Simulation summary

Pt2Si (space group P31m, no. 157), Pt-site Re (4-fold site), site fraction 1/18; GGA-PBEsol; energy of substitution 2.01 eV
Zr3GeO8 (space group I-42m, no. 121), Ge-site Co, site fraction 1/4; r²SCAN+rVV10; energy of substitution 3.71 eV
beta′-MoO3, Mo-site Cu (site 2 of 2), site fraction 1/8; r²SCAN; energy of substitution 10.93 eV
Ca2PdAu3In2 (space group P3m1), Sr substituting for Ca (14-fold site), 1 in 8; r²SCAN; energy of substitution 0.29 eV
AgPtY2 (space group P4/mmm, no. 123), Pt-site Fe, site fraction 1/8; r²SCAN (remark: doubtful); energy of substitution 3.22 eV
GaIn5As2Sb4 (space group Pm, no. 6), Sb-site Ge (site 4 of 4), site fraction 1/8; PET-OMAD-S (machine-learned potential); energy of substitution 0.33 eV
Zn5Mg3S8 (space group P3m1, no. 156), S-site As (site 5 of 8), site fraction 1/24; MACE-MPA-0+D3(BJ) (machine-learned potential); energy of substitution 3.28 eV
W4BaO12 (space group Im-3m, no. 229), W-site Sn, site fraction 1/8; GGA-PBEsol (remark: doubtful); energy of substitution 2.82 eV
Mo2Se3Te (space group P3m1, no. 156), Mo-site Fe (next to 3 Se and 3 Te), site fraction 1/8; rev-vdW-DF2; energy of substitution 1.76 eV
Zr2PtSi2 (space group C2/m), Hf substituting for Zr, 1 in 14; SevenNet-0 (machine-learned potential); energy of substitution 0.15 eV
VWTa2S8 (space group P3m1, no. 156), S-site P (site 6 of 8), site fraction 1/24; HSE06+D3(BJ) (remark: doubtful: it includes the strain energy of another functional's geometry); energy of substitution 2.02 eV
β-InSe, Se-site vanadium, site fraction 1/16; MACE-MPA-0 (machine-learned potential) (remark: doubtful: it includes the strain energy of another functional's geometry); energy of substitution 3.61 eV
bowieite (Rh2S3), S-site O (site 1 of 2), site fraction 1/24; r²SCAN+rVV10; energy of substitution 0.27 eV
CoPdNi6 (space group Cmmm), Au substituting for Ni (site 3 of 3), 1 in 24; r²SCAN; energy of substitution 0.66 eV
cubic BaZrO3 (space group Pm-3m), Mg substituting for Ba, 1 in 8; r²SCAN; energy of substitution 2.79 eV
GeSi7 (space group P-4m2, no. 115), Ge-site Sb, site fraction 1/4; HSE (remark: doubtful: it includes the strain energy of another functional's geometry); energy of substitution 1.14 eV
Sn3GaAg4Sr2 (space group C222, no. 21), Sn-site Sb (4-fold site), site fraction 1/9; HSE (remark: doubtful: it includes the strain energy of another functional's geometry); energy of substitution -0.31 eV
SbAs3Te6 (space group P21/m, no. 11), Sb-site Pb, site fraction 1/4; DFT-LDA (remark: doubtful: it includes the strain energy of another functional's geometry); energy of substitution -0.25 eV
Zr2HfCa3N6 (space group C2/m, no. 12), N-site As (next to 3 Ca, 2 Hf and 1 Zr), site fraction 1/18; mBEEF (remark: doubtful: it includes the strain energy of another functional's geometry); energy of substitution 3.50 eV
Pd4V3 (space group Cmmm, no. 65), Pd-site Zn (15-fold site), site fraction 1/16; r²SCAN; energy of substitution -0.44 eV
AuCu4Sn3 (space group Pmm2), Pt substituting for Au, 1 in 4; r²SCAN; energy of substitution 0.12 eV
SnPd2Ca (space group P63/mmc, no. 194), Sn-site Ge, site fraction 1/8; SevenNet-l3i5 (machine-learned potential); energy of substitution 0.24 eV
Sn2Ni5Pt (space group I4/mmm, no. 139), Sn-site In, site fraction 1/8; PET-OMAD-S (machine-learned potential); energy of substitution 0.40 eV
CuBS2 (space group I-42d, no. 122), S-site Se, site fraction 1/16; SOGGA (remark: doubtful: it includes the strain energy of another functional's geometry); energy of substitution 0.69 eV